Computed values

## LiNi₂IO₆ [R3], neutral Ni vacancy defect (VNi) (site 1 of 2), 40-atom supercell
PBEsol+SOC results
net spin magnetisation per cell: 0.069 Bohr magnetons
largest atomic spin magnetic moment: 1.404 Bohr magnetons
largest absolute orbital contribution to an atom's magnetic moment: 0.133 Bohr magnetons

## Rh₃NiZn₄ [P4/mmm], Au substituting for Ni (AuNi), 1/4 substitution
hybrid DFT (HSE06) results
substitutional energy: -0.13 eV

## GaSnTe [R3̄m], 2D form, 2 layers thick
r2SCAN+D3(BJ) results
density of states within about 0.2 eV of the Fermi energy: 0.049 states/eV per atom

## Fe3Pt5 [P2/m], Ni substituting for Fe (next to 2 Fe and 10 Pt), 1 in 12
DFT-PBEsol results
lattice constant a: 5.380 angstrom
lattice parameter b: 3.817 angstrom
c: 5.393 angstrom
doped-site bond distance d_avg, averaged over the 12 nearest neighbours: 2.688 angstrom
relative change in volume per atom: -0.232 %

## Ca5MgS6 [C2/m], (010) surface, 17.7 Å film
hybrid DFT (HSE06) results
surface energy γ: 0.94 J/m²

## TaMoGe2Si2 [Amm2]
DFT (LDA) results
density of states within about 0.4 eV of the Fermi energy: 0.293 states/eV per atom

## InAl₂As₃ [Cc], Ti substituting for Al (TiAl) (site 1 of 2), 1/12 substitution
DFT (r2SCAN) results
lattice constant a: 7.121 angstrom
lattice parameter b: 12.38 angstrom
c: 7.112 angstrom
doped-site bond distance d_avg, averaged over the 4 nearest neighbours: 2.525 angstrom
relative change in volume per atom: 0.635 %

## PbAt₂ [R3̄m], 2D form, 3 layers thick
rev-vdW-DF2 results
E_vac − E_VBM: 5.87 eV

## Zr₇C₂N₅ [C2/m], neutral N vacancy defect (VN) (site 1 of 3), 42-site supercell, all Δμ = 0 relative to the elemental phases
DFT-PBEsol results
E_form: 3.28 eV

## Ca₂N₂S (0 1 0) [C2/c], 7.7 Å thick layer
DFT (LDA) results
remark: doubtful: it includes the strain energy of another functional's geometry
surface energy γ: 0.83 J/m²

## hexagonal LaBr₃, S substituting for Br (SBr), 1/18 substitution
PBE0 results
theoretical highest occupied to lowest unoccupied eigenvalue gap: 2.590 eV
net spin magnetisation per cell: 1 Bohr magnetons
largest atomic spin magnetic moment: 0.696 Bohr magnetons

## Ta10AlZn [C2/m]
mBEEF results
density of states within about 0.4 eV of the Fermi energy: 0.943 states/eV per atom